Calculated properties

DFT (r2SCAN) gives Ca4AgBi in C2/c, no. 15 a N_3d(EF) of Ca in states/(eV·Ca atom) of 0.38, a N_4d(EF) of Ag in states/(eV·Ag atom) of 0.019, a N_6s(EF) of Bi in states/(eV·Bi atom) of 0.013 and a N_6p(EF) of Bi in states/(eV·Bi atom) of 0.12.